Calculated properties

- BiCuTe2 [P-4m2, no. 115]: SevenNet-0 (machine-learned potential) bulk modulus 40 GPa
- Hf2LaKO6 [Fm-3m, no. 225]: LDA+U bulk modulus 190 GPa
- MoW2TaS8 [P-6m2, no. 187]: GFN1-xTB (tight binding) bulk modulus 60 GPa
- Cr [Im-3m, no. 229]: GGA-PBEsol (remark: doubtful) bulk modulus 281 GPa; vs expt.: bulk modulus = 160 GPa (bcc)
- Nb2TaC3 [C2/m, no. 12]: PET-OMat-S (machine-learned potential) bulk modulus 285 GPa
- ZnCu2SiO4 [P-3m1, no. 164]: MACE-MPA-0 (machine-learned potential) bulk modulus 134 GPa
- CdMgPCl [Pmm2, no. 25]: PET-OMat-S (machine-learned potential) bulk modulus 29 GPa
- TiHf2VO8 [Pmmm]: PET-OMat-S (machine-learned potential) bulk modulus 216 GPa
- HfCuNaN2 [P-4m2, no. 115]: GGA-PBEsol bulk modulus 75 GPa
- Ba4HfSnO8 [C2/m]: SevenNet-0 (machine-learned potential) bulk modulus 97 GPa
- NbVC2 [Imma, no. 74]: PET-OMat-S (machine-learned potential) bulk modulus 284 GPa
- TiMg2SiO6 [Cm, no. 8]: SevenNet-l3i5 (machine-learned potential) bulk modulus 91 GPa
- zinc-blende CdS [F-43m]: r²SCAN bulk modulus 61 GPa; vs expt.: CdS (hexagonal, P63mc): bulk modulus = 59 GPa (293 K, polycrystal average from single-crystal data)
- CoFeB2 [Amm2, no. 38]: PET-OMat-S (machine-learned potential) bulk modulus 281 GPa
- Hf6C5N [C2/m, no. 12]: PET-OMat-S (machine-learned potential) bulk modulus 240 GPa
- KTlI2 [P4/mmm]: GGA-PBE bulk modulus 14 GPa